wurtzite AlN with Zn on 4.17% of the cation sites and Ti on 4.17% of the cation sites, stress-free, one quasi-random Al44Zn2Ti2N48 cell, lowest unconstrained path found for polarization reversal in 48 formula units
functional: DFT (r2SCAN)
remark: not checked against measurements
switching barrier: 84.2 meV per formula unit

wurtzite AlN with Sc on 25% of the cation sites, (0001) film at +1% biaxial strain, one quasi-random Al36Sc12N48 cell, uniform polarization reversal through the layered hexagonal structure
functional: DFT (LDA)
remark: not checked against measurements
switching barrier: 170.3 meV per formula unit
energy of the reversed state relative to the start, with the dopants left in place: 3.5 meV per formula unit